Computed values

- 4H-SiC (11$\bar{2}$0) surface with the remaining sites H-covered, reaction N2(g) → N2* (addition to dangling bonds; one N atom bonds to each site) at two top atoms that surface each other across a trough (bare Si and bare C), 1.07 nm² supercell: r2SCAN+rVV10 d(N-Si) of the new bond, product 1.82 Å, d(N-C) of the new bond, product 1.58 Å